Calculated properties

crystal  symmetry  case  method  remark  result
monoclinic HfO2  -  N_i-Si_Hf pair  DFT-HSE06  the host may rearrange around Si_Hf–N_i(-3)  metastable ε(3-/2-) − E_v 2.33 eV; metastable E_c − ε(3-/2-) 3.36 eV
m-ZrO2  -  Sr_Zr-C_O pair  DFT-r2SCAN  -  metastable ε(2+/3+) − E_v 1.31 eV; metastable ε(+/2+) − E_v 2.52 eV; metastable ε(0/+) − E_v 2.47 eV; metastable ε(3-/2-) − E_v 3.12 eV; metastable ε(4-/3-) − E_v 3.09 eV
HfZrO4  Pc  Al on Hf's site next to Si on Hf's site, an ordered alloy  DFT-HSE06  some electrons of Al_Hf–Si_Hf(-3) may be the host's own  metastable ε(3-/2-) − E_v 4.75 eV; metastable E_c − ε(3-/2-) 0.83 eV